DFT results

BaCoRhAs2 in I-4m2, tetragonal was studied in r²SCAN, where its formation energy equals -0.78 eV/atom. Within r²SCAN+U, Sr7CaMn4Fe4O24 in R3m, rhombohedral is found to have a magnetisation of 0.58 T and a spin polarisation at Fermi level of -6 %. LaAlGe in I41md was studied in r²SCAN, where its reflectance (450 nm) equals 42 %, its reflectance (550 nm) equals 43 %, its reflectance (633 nm) equals 49 % and its reflectance (650 nm) equals 50 %. Within r²SCAN with spin–orbit coupling, PbP6N12H4 in Fmm2, orthorhombic is found to have a valence spin splitting of 0.00 meV and a conduction spin splitting of 220 meV. MnInBr2F in P4/mmm was studied in r²SCAN+U+rVV10 shifted to the HSE06 gap, where its calculated onset above band gap equals 0.46 eV, its onset of direct absorption at 10 per μm equals 3.52 eV, its direct absorption at 589 nm equals 0.65 per μm and its efficiency of an ideal solar cell 0.5 μm thick by direct absorption equals 13.6 %. W2PdPt3 in Pmm2, orthorhombic was studied in r²SCAN, where its mean interband ε2 from 800 to 2500 nm equals 30. Hf3NbAl8 in R3m, rhombohedral was studied in r²SCAN, where its plasma frequency equals 3.30 eV, its rms Fermi velocity equals 4.00 ×10⁵ m/s, its resistivity times mean free path equals 20.0 ×10⁻¹⁶ Ω m², its lowest plasma frequency equals 3.25 eV, its highest plasma frequency equals 3.41 eV and its resistivity times mean free path along best axis equals 19.5 ×10⁻¹⁶ Ω m². Within r²SCAN, Ag3Au4Ga2 in C2/m, monoclinic is found to have a field gradient Vzz (Ga) of 4.39 ×10²¹ V/m², a field gradient's asymmetry (Ga) of 0.16, a quadrupole coupling size (Ga) of 18.1 MHz and a highest NQR line (Ga) of 9.11 MHz. Within r²SCAN, Ag4SnSe5 in I4/m, tetragonal is found to have a bulk modulus of 63 GPa. Within r²SCAN, Mn5Pd6Al in Immm, orthorhombic is found to have a formation energy of -0.58 eV/atom. Within r²SCAN, Zr3RhPd2Zn3 in P-62m, hexagonal is found to have a resistivity times mean free path along worst axis of 20.4 ×10⁻¹⁶ Ω m². Y2BiGaS6 in P21/m, monoclinic was studied in r²SCAN+rVV10, where its electrons per atom (filled shells, Ga 4p) equals 1.6, its electrons per atom (filled shells, S 3p) equals 4.7 and its band centre from the valence band top (filled shells, S 3p) equals -1.86 eV. LiAgPuO4 in Imma, orthorhombic was studied in r²SCAN shifted to the HSE06 gap, where its refractive index at long wavelengths equals 2.47, its electronic permittivity equals 6.08, its birefringence at long wavelengths equals 0.466, its birefringence at 589 nm equals 0.739, its onset of direct absorption at 1 per μm equals 1.84 eV and its calculated onset above band gap equals 0.05 eV. Within r²SCAN+rVV10, LaGeSb in Cmcm is found to have a volume of 27.0 Å³/atom. Within r²SCAN, Cu2MgSe2 in Pnnm, orthorhombic is found to have a volume of 18.1 Å³/atom. Within r²SCAN, Fe2Ga in Pnma, orthorhombic is found to have a density of 8.08 g/cm³.